Computed values

a single Sb-for-Ru substitution 2.1 Å under the mixed Al–Ru termination of RuAl(110) was studied in rev-vdW-DF2, where its height of Sb above the clean surface's top atoms equals -1.96 Å, its displacement of Sb from the lattice site equals 0.15 Å, its distance from Sb to the nearest Ru equals 2.67 Å, its distance from Sb to the nearest Al equals 2.75 Å, its Bader charge of Sb equals -0.33 e and its largest displacement of a host atom equals 0.49 Å.
Sb in place of one Si atom 2.3 Å below the Mo/Si-terminated tetragonal MoSi2(110) surface was studied in rev-vdW-DF2, where its height of Sb above the clean surface's top atoms equals -2.19 Å, its displacement of Sb from the lattice site equals 0.08 Å, its distance from Sb to the nearest Mo equals 2.62 Å, its distance from Sb to the nearest Si equals 2.70 Å, its Bader charge of Sb equals 0.03 e and its largest displacement of a host atom equals 0.29 Å.